ScHf5 [P-62m] by r2SCAN (remark: metallic, and in good metals electrons carry most of the heat) → κe (Wiedemann–Franz, 300 K) 20 W/(m K), bulk/shear modulus ratio 1.63, longitudinal wave speed cL 3.97 km/s, sound velocity vT (shear mode) 2.31 km/s, vm 2.56 km/s, Debye temperature θD 270 K, glass limit of κ_lat 0.60 W/(m K)
Bi4V2O11 [P2/c] by r2SCAN → convex hull distance ΔE_hull 28 meV atom⁻¹, cohesive energy (E_coh) 4.78 eV per atom, mass per unit volume 7.54 g/cm3, formation energy E_f calculated with spin–orbit coupling (SOC) -1.741 eV per atom